Formula & Symmetry & Method & Remark & ΔEf [eV per atom] \\
\hline
TiPdAu & I4mm & HSE06 hybrid DFT & - & -0.7 \\
rhombohedral LaAgAu3In & R3m, No. 160 & r²SCAN+D3(BJ) & doubtful: it includes the strain energy of another functional's geometry & -0.5 \\